Computed values

formula; space group; method; result
CsCoO₂; Pna2₁; r2SCAN+U; "density 5.14 g/cm3; E_hull (compound itself excluded from the hull) 27 meV atom⁻¹"
Gd₃CuO₆; C2/m; r²SCAN; "density 7.36 g/cm3; E_hull (compound itself excluded from the hull) 54 meV atom⁻¹; atomisation energy per atom 6.23 eV/atom"